Calculated properties

We ran r²SCAN on a (11-20)-oriented surface of PtCoGe (No. 156) (6.1 Å film) and found that its net spin moment is 0.57 μB/atom.
When Fe4Rh5Cu (No. 123) is calculated with GGA-PBEsol, the net spin moment is 1.75 μB/atom.
We ran GGA-PBEsol on a (1 0 1)-oriented surface of ordered CoGa0.8Al0.2 (No. 123) (5.6 Å film) and found that its net spin moment is 0.27 μB/atom.
When a (11-20)-oriented surface of CoNi (No. 187) (6.1 Å film) is calculated with GGA-PBEsol, the net spin moment is 1.26 μB/atom.
When a (1 1 1)-oriented surface of CoPt3 (No. 221) (8.8 Å film) is calculated with SCAN+rVV10, the net spin moment is 0.77 μB/atom.
We ran HLE17 on a (1 0 0)-oriented surface of MnFeHfSi2 (No. 119) (7.4 Å film) and found that its net spin moment is 0.99 μB/atom.
We ran OFR2 on Zn2Al3MnS8 (No. 166) and found that its net spin moment is 0.29 μB/atom.
We ran HISS on the (110) surface of V2Pd5 (C2/c) (8.7 Å film) and found that its net spin moment is 0.79 μB/atom.
When PuNiC2 (No. 38) is calculated with GGA-PBEsol, the net spin moment is 1.34 μB/atom.
When a (0 0 1)-oriented surface of Fe2Co3Ni4 (No. 12) (10.5 Å film) is calculated with HISS (remark: doubtful: the run may have ended in a false, metastable or unconverged electronic or spin state), the net spin moment is 1.70 μB/atom.
When Pu2Ni2Sn (No. 127) is calculated with HSE (remark: not the ground state), the net spin moment is 2.04 μB/atom.
When Cr3CAs (No. 63) is calculated with GGA-PBEsol (remark: not the ground state; doubtful: it relaxed to a cell whose proportions differ from the given one's by over 8%), the net spin moment is 0.16 μB/atom.
We ran r2SCAN+SOC on a (0 1 0)-oriented surface of Mn2Rh3Si (No. 65) (6.3 Å film) and found that its net spin moment is 1.52 μB/atom.
We ran AM05 on the (110) surface of CoPt2Pd2 (I4/mmm) (5.7 Å film) and found that its net spin moment is 0.63 μB/atom.
We ran GGA-PBEsol on Ti2VO6 (No. 58) and found that its net spin moment is 0.11 μB/atom.
We ran N12 on a (110) film of MgMnAu2 (about 9 Å thick, with Cd for the outermost Mg) and found that its net spin moment is 0.97 μB/atom.